DFT (r2SCAN) run on the (30-32)[1-210] symmetric tilt grain boundary in hcp Hf (remark: not checked against measurements; may depend on the cell's size) finished: work of separation W_sep to relaxed, clean crystal surfaces = 3.21 J/m2